First-principles data

At the HISS level, oxygen-vacancy–hydrogen complex near the interface of an amorphous La2O3 film on amorphous SiO2 (a-La2O3 side of interface 1, d = 1.8 Å) (remark: one site in one model; a metastable level in HSE06; the glass itself may hold the carrier; the passivant doesn't stay bonded at the defect; a nearby site is lower; a lower state of another sort isn't counted; includes a wider rearrangement of the stack; an unsure charge correction; the same calculation in HSE06 missed its lab check) shows a defect level (+3/+2) above E_V of a-La2O3 of 4.95 eV.